With a mean-field microkinetic model on r2SCAN+rVV10//rev-vdW-DF2 (worse than guessing on published processes), we obtain for the AB-type thermal ALD process for Ir on Ir(111) (A = Ir(butadiene)Cp, B = O2) (doses: 10 Pa for 2 s then 100 Pa for 10 s, with 5 s purges) (remark: this model missed its lab check; the model has no sink for the precursor's carbon, so any that stays limits growth; no growth of Ir, with solid C favoured; that may be false, as this functional puts deposition too far uphill) a net Ir deposition per ALD cycle at 100 °C of 0.00 atoms/nm², a net Ir deposition per ALD cycle at 200 °C of 0.00 atoms/nm² and a net Ir deposition per ALD cycle at 300 °C of 0.00 atoms/nm².

With a mean-field microkinetic model on optB88-vdW//rev-vdW-DF2 (worse than guessing on published processes), we obtain for thermal ALD of IrSi on Si-terminated IrSi(011) (axes b < a < c) from IrCl3, then Si2H6 (doses: 10 Pa for 2 s then 100 Pa for 10 s, with 5 s purges) (remark: this model missed its lab check; growth from the precursor alone may be false; some by-products' volatility is assumed; saturation is unsure, as dense layers rebuild the surface; unlimited, CVD-like growth from an endless supply of gas, off the film's composition; the amount may depend on the film's assumed reach) a net Ir deposition per ALD cycle at 300 °C of 91 atoms/nm² and a net Si deposition per ALD cycle at 300 °C of 150 atoms/nm².